Simulation summary

Compound	Case	Method	Remark	net Mo deposition per ALD cycle at 200 °C [atoms/nm²]
thermal Mo ALD on Mo(111) with Mo((CH3)3CN)2(N(CH3)2)2 as the precursor and then H2O as the co-reactant	doses: 10 Pa for 2 s then 100 Pa for 10 s, with 5 s purges	a mean-field microkinetic model on optB88-vdW//rev-vdW-DF2 (worse than guessing on published processes)	this model missed its lab check; the model has no sink for the precursor's carbon, so any that stays limits growth; saturation is unsure, as dense layers rebuild the surface; no growth of Mo, with solid MoO2 favoured; that may be false, as this functional puts deposition too far uphill	0.033